First-principles data

1. m-Hf0.5Zr0.5O2 (110) slab in vacuum (P21/c, 8 cation layers), alternating Hf and Zr planes, 3 O per surface per 38 Å² cell replaced by 2 F each: r²SCAN+rVV10 (remark: not checked against measurements; the k-mesh can miss a band edge) χ (from bulk CBM, face with higher E_vac) 5.57 eV, bulk-referenced electron affinity (lower-vacuum-level side) 5.40 eV